{"compound": "Mg3Cd5SbN", "space_group": "P3m1, no. 156", "method": "r²SCAN", "E_form [eV/atom]": -0.33}
{"compound": "LiCo2B2", "space_group": "I4/mmm, no. 139", "method": "r²SCAN", "E_form [eV/atom]": -0.11}
{"compound": "BaLa4Ti4O15", "space_group": "P-3, no. 147", "method": "r²SCAN", "total magnetic moment per atom [Bohr magnetons per atom]": 0.00}
{"compound": "CdV4O9", "space_group": "P4/n, no. 85", "method": "r²SCAN+U", "mass density [g/cm³]": 4.51, "decomposition energy ΔEd (compound minus competing phases) [meV atom⁻¹]": 23}
{"compound": "TlCu3In6SiTe13", "space_group": "P1, no. 1", "method": "r²SCAN", "total magnetic moment per atom [Bohr magnetons per atom]": 0.00}
{"compound": "δ′-dititanium nitride", "space_group": "I41/amd, no. 141", "method": "r²SCAN, from the optical spectrum", "free-carrier plasma energy [eV]": 3.09}
{"compound": "Ta2Os3IrZn2", "space_group": "Pn-3m, no. 224", "method": "Meep, on r²SCAN", "wire grid polarizer contrast ratio at 365 nm [dB]": 48.4, "optical transmission through the wire-grid polarizer (WGP) at 365 nm [%]": 58}
{"compound": "orthorhombic distrontium silicide", "space_group": "Pnma, no. 62", "method": "r²SCAN", "total magnetic moment per atom [Bohr magnetons per atom]": 0.00}